HSE06 ΔSCF on r²SCAN geometries predicts that the arsenic-hydrogen pair (As_Ga–H_i) in zinc-blende GaAs in F-43m, cubic (charge +1, atom: As with 4 As at 2.48 to 3.05 Å, part of the defect) (remark: such values missed their lab check; one k-point can split like atoms by about 0.3 eV) has a change in arsenic 3d binding energy from its perfect-crystal value of 1.36 eV.